r²SCAN run on amorphous InGaZnO4 of low density (5.24 g/cm³), O atom (bonded to 2 In and 2 Zn; 3.01 Å from the defect) at an O vacancy holding two H (charge 0; as two H on metals; the missing O was bonded to 1 In, 1 Ga and 1 Zn; nearest metals Ga at 1.7 Å, Zn at 1.8 Å, In at 2.7 Å, Zn at 2.8 Å and In at 3.5 Å) (remark: such values missed their lab check; a learned potential made the glass) finished: electric quadrupole coupling constant C_Q of the O-17 nucleus = 3.22 MHz, electric field gradient asymmetry parameter = 0.85